Crystal; Space group; Theory; Result
ZnTiZr₂N; P4/mmm, tetragonal; r2SCAN; "Ti NQCC (absolute value) 68.9 MHz; highest nuclear quadrupole resonance frequency of titanium 14.8 MHz; electric field gradient Vzz at Zn -1.55 ×10²¹ V/m²; EFG asymmetry parameter η at the Zn site 0.00; Zn NQCC (absolute value) 4.56 MHz; highest nuclear quadrupole resonance frequency of zinc 1.37 MHz"
NpZn₂RbCl₈; R3̄, rhombohedral; r2SCAN+U; "Zn NQCC (absolute value) 14.5 MHz; highest nuclear quadrupole resonance frequency of zinc 4.35 MHz"
BiInPd₆; P4/mmm, tetragonal; r2SCAN; "Bi NQCC (absolute value) 20.9 MHz; highest nuclear quadrupole resonance frequency of bismuth 3.48 MHz"
La2ZrRh4Ge3; P-4m2; r2SCAN; "Zr NQCC (absolute value) 30.1 MHz; highest nuclear quadrupole resonance frequency of zirconium 9.04 MHz"
InZnCuNb; Pmmm, orthorhombic; r2SCAN; "Cu NQCC (absolute value) 21.7 MHz; highest nuclear quadrupole resonance frequency of copper 10.9 MHz; electric field gradient Vzz at Zn 6.25 ×10²¹ V/m²; EFG asymmetry parameter η at the Zn site 0.33; Zn NQCC (absolute value) 18.5 MHz; highest nuclear quadrupole resonance frequency of zinc 5.42 MHz"
C10H17Cl3CuN4O; P-1; r2SCAN+rVV10; "O NQCC (absolute value) 8.51 MHz; highest nuclear quadrupole resonance frequency of oxygen 2.33 MHz"
LiLa4CoO8; Cmmm; r2SCAN+U; "Co NQCC (absolute value) 181 MHz; highest nuclear quadrupole resonance frequency of cobalt 38.7 MHz"
BiCoIrO6; P42nm; r2SCAN+U; "Co NQCC (absolute value) 111 MHz; highest nuclear quadrupole resonance frequency of cobalt 23.9 MHz"
ZnBaCsF₆; Imma, orthorhombic; r2SCAN; "Ba NQCC (absolute value) 69.0 MHz; highest nuclear quadrupole resonance frequency of barium 34.6 MHz; electric field gradient Vzz at Zn -8.23 ×10²¹ V/m²; EFG asymmetry parameter η at the Zn site 0.04; Zn NQCC (absolute value) 24.3 MHz; highest nuclear quadrupole resonance frequency of zinc 7.28 MHz"
CsLuCoSe3; Cmcm; r2SCAN+rVV10; "Lu NQCC (absolute value) 633 MHz; highest nuclear quadrupole resonance frequency of lutetium 135 MHz; electric field gradient Vzz at Co 1.18 ×10²¹ V/m²; EFG asymmetry parameter η at the Co site 0.95; Co NQCC (absolute value) 12.0 MHz; highest nuclear quadrupole resonance frequency of cobalt 2.33 MHz"
CrSr₂SbO₆; I4/m, tetragonal; r2SCAN+U; "Cr NQCC (absolute value) 2.04 MHz; highest nuclear quadrupole resonance frequency of chromium 1.02 MHz; electric field gradient Vzz at Sb 1.53 ×10²¹ V/m²; EFG asymmetry parameter η at the Sb site 0.00; Sb NQCC (absolute value) 20.1 MHz; highest nuclear quadrupole resonance frequency of antimony 6.03 MHz"
Pt₂Sc₂Ba; I4/mmm, tetragonal; r2SCAN; "Sc NQCC (absolute value) 15.9 MHz; highest nuclear quadrupole resonance frequency of scandium 3.41 MHz"
ScLaO₃; P6₃/mmc, hexagonal; r2SCAN; "Sc NQCC (absolute value) 50.6 MHz; highest nuclear quadrupole resonance frequency of scandium 10.8 MHz"
SrNi4B4; P42/n; r2SCAN; "Ni NQCC (absolute value) 6.62 MHz; highest nuclear quadrupole resonance frequency of nickel 3.64 MHz; electric field gradient Vzz at B 1.33 ×10²¹ V/m²; EFG asymmetry parameter η at the B site 0.28; B NQCC (absolute value) 1.30 MHz; highest nuclear quadrupole resonance frequency of boron 0.660 MHz"
AlZn₂NaSe₄; I4̄2m, tetragonal; r2SCAN+rVV10; "Zn NQCC (absolute value) 6.69 MHz; highest nuclear quadrupole resonance frequency of zinc 2.01 MHz; electric field gradient Vzz at Al -0.66 ×10²¹ V/m²; EFG asymmetry parameter η at the Al site 0.00; Al NQCC (absolute value) 2.35 MHz; highest nuclear quadrupole resonance frequency of aluminum 0.704 MHz"
Sc3In3ZrSe8; R-3m; r2SCAN+rVV10; "In NQCC (absolute value) 55.7 MHz; highest nuclear quadrupole resonance frequency of indium 9.26 MHz; electric field gradient Vzz at Zr -1.11 ×10²¹ V/m²; EFG asymmetry parameter η at the Zr site 0.00; Zr NQCC (absolute value) 4.71 MHz; highest nuclear quadrupole resonance frequency of zirconium 1.41 MHz"